First-principles data

## cubic In2O3, mercury substitutional on indium, q = 0, S = 1/2, 6-fold coordinated In site with a mean O–In distance of 2.19 Å, approximate C2 symmetry
DD-PBE0 on HSE06 geometries results
net unpaired spin on all mercury atoms combined: 0.21 electrons
net unpaired spin on all indium atoms combined: -0.01 electrons
net unpaired spin on all oxygen atoms combined: 0.80 electrons

## the reaction Si2H6* → 2 SiH3* on Ru(10-15) precovered with 8.9 O per nm², 1.35 nm² cell
harmonic transition-state theory on r²SCAN+rVV10//rev-vdW-DF2 results
remark: the same calculation in rev-vdW-DF2 missed its lab check on clean surfaces' barriers; the layer rearranges into a higher form than its reference, and a lower one may exist; the search may have missed a lower arrangement of the layer
lg(k_rev/s⁻¹) at 300 °C, site-normalised, unit coverages: -17.9
log10 of the reactive uptake coefficient at 300 °C, excluding site blocking by the layer: 0.0